First-principles data

At the PBEsol level, CaMgPH [No. 129] shows a bulk elastic modulus of 48 GPa.

According to PET-MAD-S 1.6 (machine-learned potential), Hg3Zn2STe4 [No. 8] has a bulk elastic modulus of 44 GPa.

According to PBEsol, CdAlAsTe [No. 160] has a bulk elastic modulus of 53 GPa.

At the PBEsol level, NaAg3Br3I [No. 123] shows a bulk elastic modulus of 41 GPa.